Calculated properties

bare Cu(111), reaction HfCp(NMe2)3 → C11H22HfN3* + H* (by C-H scission; HfCp(NMe2)3 = (cyclopentadienyl)tris(dimethylamido)hafnium) at a full inhibitor layer of aniline (bound by aniline → C6H6N* + ½ H2; 5.4 per nm²), less one molecule per cell,, 1.48 nm² cell by optB88-vdW//r2SCAN+rVV10 (remark: not checked against measurements; an unconfirmed saddle) → apparent barrier (transition state vs. separated reactants) 1.60 eV, barrier height measured from the adsorbed state 2.43 eV, ΔE_TS, inhibited minus uninhibited surface, each at its best site 2.14 eV
the aqueous cleavage of the Si-Ge bond of Si(OSiH3)2(GeH3)-GeH3 (a cluster model of SiGe under its native oxide) by HF2⁻, 3 further explicit waters, etchant at 1 mol/L, associative path by ωB97M-V/SMD//B3LYP-D4 (remark: this method missed its lab check; ωB97M-V's barriers for Ge and SiGe are far above those from measured etch rates) → ΔE‡_elec(gas) contribution to ΔG‡ (25 °C) -66.3 kJ mol⁻¹, solvation part of ΔG_act (continuum model, T = 25 °C) 55.4 kJ mol⁻¹, ZPE contribution to ΔG‡ at 25 °C 0.1 kJ mol⁻¹, thermal correction to ΔH‡ at 25 °C (ZPE not included) -2.3 kJ mol⁻¹, −TΔ‡S (25 °C) 62.1 kJ mol⁻¹